Computed values

Task: estimate the BEEF-vdW result for trigonal Co8TaTiW2 (space group No. 156).
Answer: E_form -0.06 eV per atom

Q: What does r2SCAN give for orthorhombic FeSc6Zn5 (space group No. 71)?
A: The a-axis lattice constant is 4.637 Å, the length of lattice vector b is 6.669 Å, the lattice parameter c is 13.87 Å, the calculated density is 5.053 g/cc and the mean NN distance is 2.796 Å.

Q: What does rVV10 give for triclinic C2Cl16Si6 (space group No. 2)?
A: The softest optical mode frequency at q = 0 (negative if unstable) is 28.68 cm-1.

Q: What does MACE-MPA-0 (machine-learned potential) give for CsReCl6 (space group R-3m) (at 3 GPa)?
A: The volume is 27.6 Å3/atom.

Task: estimate the r2SCAN result for hexagonal Ga3PdSn2Zn3 (space group No. 189) (remark: doubtful: it relaxed to a cell whose proportions differ from the given one's by over 8%).
Answer: theoretical bandgap 0.00 eV

Task: estimate the LDA result for Y2Pt5P2 (space group P4/mmm) (remark: doubtful).
Answer: N(E) within ~0.2 eV of E_F 0.339 states/eV per atom

Q: What does SevenNet-l3i5 (machine-learned potential) give for tetragonal CIn2S (space group No. 122)?
A: The E_form is 0.07 eV per atom.

Task: estimate the rev-vdW-DF2+U+SOC result for trigonal MnNiO8Se2 (space group No. 164) (remark: not the ground state).
Answer: total magnetic moment per atom 0.58 μ_B/atom

Q: What does LDA give for MgTiCl6 (space group R-3) (remark: doubtful: it includes the strain energy of another functional's geometry)?
A: The E_form is -1.84 eV per atom.

Q: What does HSE06 give for KGaGeO4 (space group I-4)?
A: The theoretical lowest direct band-gap energy E_dir is 3.901 eV.

Q: What does LDA give for cubic MoRb4S4 (space group No. 215)?
A: The total magnetic moment per atom is 0.22 μ_B/atom.

Q: What does HSE06 give for orthorhombic CaMg2Pt (space group No. 63)?
A: The theoretical bandgap is 0.00 eV.

Q: What does PBEsol give for tetragonal CoCuRu2 (space group No. 123)?
A: The N(E) within ~0.2 eV of E_F is 1.217 states/eV per atom, the mean carrier speed at the Fermi energy is 3.278 10⁵ m/s, the spin polarisation in the vicinity of the Fermi level is -12.40 %, the maximum local spin moment is 0.627 μB and the local orbital moment on the most magnetic species is 0.023 μB.

Task: estimate the MACE-MPA-0 (machine-learned potential) result for orthorhombic Co4HfSc3 (space group No. 47).
Answer: Voigt–Reuss–Hill shear modulus 60.80 GPa, VRH Young's modulus 157.1 GPa, VRH Poisson's ratio 0.292, isotropic aggregate V_P 5.274 km s⁻¹, aggregate shear-wave velocity V_S 2.860 km s⁻¹ and elastic Debye temperature θ_D 382.4 K

Q: What does r2SCAN give for YV2Ru3 (space group P4/mmm) (at 12 GPa) (remark: doubtful: the average over energy may be far from the value at the Fermi level itself, and can even change the other way)?
A: The N(E) within ~0.2 eV of E_F is 0.784 states/eV per atom.

Q: What does r2SCAN give for tetragonal AlCo2Rh2Ti2Zn (space group No. 99)?
A: The volume is 13.1 Å3/atom.